Simulation summary

Q: What does r2SCAN ΔSCF on r2SCAN+rVV10 geometries give for a surface Ti atom (bonded to 8 Si, and to S of the adsorbate; level with the adsorbate-free surface's top heavy atom) beside intact adsorbed H2S on bare C54-TiSi2(001) (coverage 0.64 per nm²) (remark: its lab check passed, but had no case like this; the thin slab distorts; the surface is metastable, as it has a lower form; its calibration, in a metal, may not carry over; at best metastable, as a reacted form is lower)?
A: The EB(Ti 2p3/2) (EF = 0, calibrated to one experimental line) is 453.85 eV.

Q: What does PBEsol ΔSCF on r2SCAN+rVV10 geometries give for a surface Ti atom (bonded to 5 N, and to C of the adsorbate; level with the adsorbate-free surface's top heavy atom) beside intact adsorbed acetone on pristine TiN(100) (adsorption density 0.86 nm⁻²) (remark: its lab check passed, but had no case like this; its calibration, in a metal, may not carry over)?
A: The EB(Ti 2p3/2) (EF = 0, calibrated to one experimental line) is 454.87 eV.